Calculated properties

1. hexagonal W2Fe3Si (tungsten iron silicide) in P63/mmc, parallel spin configuration: HSE06 density of states within about 0.4 eV of the Fermi level 0.187 states/eV per atom, spin polarisation near the Fermi level 8.83 %, largest spin moment on one atom 2.713 μB
2. tetragonal W-Mo-Cu-Co compound W3MoCu2Co10 in P4/mmm, under an applied pressure of 7.5 GPa: r2SCAN density of states within about 0.4 eV of the Fermi level 0.687 states/eV per atom, spin polarisation near the Fermi level -21.02 %